Zr2InN [P2_1/m, monoclinic] by LDA -> density of states within about 0.4 eV of the Fermi level 0.529 states/eV per atom
Pb5Sn2Se2Te5 [Cm], Li substituting for Pb (site 2 of 5), 1 in 15 by HSE06 (remark: doubtful: it includes the strain energy of another functional's geometry) -> substitution energy -0.45 eV
Ti4SiBi2 [I4/mcm], (101) surface, 8.9 Å film by optB88-vdW -> work function 3.68 eV
YRh2PdGa4 [R-3m, rhombohedral], neutral Ga-on-Pd antisite defect (Ga_Pd), 32-atom cell, from the pure elements by r2SCAN+D3(BJ) -> formation energy 2.08 eV
Ba2PdSe [R-3m, rhombohedral], (11-20) surface plane, 4.6 Å film by PBEsol -> calculated band gap 1.20 eV
Sc4BBi2 [I4/mmm, tetragonal], (001) surface plane, 22.4 Å film by HISS+SOC (remark: doubtful: it includes the strain energy of another functional's geometry) -> surface energy 0.55 J/m²
MnPd4Cu4 [I4/mmm, tetragonal] by PBEsol -> elastic constant C13 150.8 GPa, elastic constant C33 231.5 GPa, elastic constant C44 94.17 GPa, largest spin moment on one atom 3.673 μB, Poisson's ratio (Hill average) 0.337, longitudinal speed of sound in a polycrystal 5.045 km/s
LuAlB2O6 [R-3, rhombohedral], Cl substituting for O (Cl_O), 1 in 24 by TASK -> net spin moment of the cell 1 μB, largest spin moment on one atom 0.374 μB